Computed values

| formula | symmetry | system | theory | remark | result |
|---|---|---|---|---|---|
| CdAl4Sb4S | R3m | (11-20) surface, 8.7 Å film | HSE06 | - | calculated band gap 1.66 eV |
| Mo₃Nb₃Si₂ | R32, rhombohedral | - | TASK | - | density of states within about 0.4 eV of the Fermi level 0.387 states/eV per atom |
| SnCaN₂ | R3̄m, rhombohedral | neutral missing Sn atom (VSn), 28-atom cell, μi = μi(pure element) | PBEsol+D3(BJ) | doubtful: it includes the strain energy of another functional's geometry | formation energy 8.04 eV |
| AlZnV₄C₂ | P6̄m2, hexagonal | (112̄0) facet, film 5.8 angstroms in thickness | r²SCAN+D3(BJ) | doubtful: it includes the strain energy of another functional's geometry | surface energy 3.26 J/m² |
| CuSr₂O₂Br | R3̄m, rhombohedral | (112̄0) facet, film 6.0 angstroms in thickness | r²SCAN+SOC | - | calculated smallest direct gap 1.709 eV |
| Li₈TeSe₃O₁₆ | P2, monoclinic | neutral missing Li atom (VLi) (site 3 of 5), supercell of 28 atoms | mTASK | doubtful: the cell, or its vacuum, may be too small for this result | largest spin moment on one atom 0.474 μB |
| Ga₂CuAu₄ | Pbam, orthorhombic | (110) facet, film 10.9 angstroms in thickness | HSEsol | - | calculated band gap 0.00 eV |
| CsRbNa2SeS | Imm2 | - | LDA | - | mean electron effective mass 0.24 electron masses |